First-principles data

compound  case  theory  remark  core-level Cu 2p3/2 binding energy (from the Fermi level, calibrated to one measured line) [eV]  core-level Cu 2p3/2 binding-energy shift (relative to the substrate's own line) [eV]
adsorbate-free Cu(111)  surface Cu atom (bonded to 9 Cu, and to Cl of the adsorbate; 0.1 Å above the adsorbate-free surface's top heavy atom; one of 4 alike) beside reacted SiCl4 (split into Cl3Si (on Cu) and Cl (on Cu)), at a coverage of 1.14/nm²  PBEsol ΔSCF on r2SCAN+rVV10 geometries  its lab check passed, but had no case like this; other products may be lower  932.55  -0.26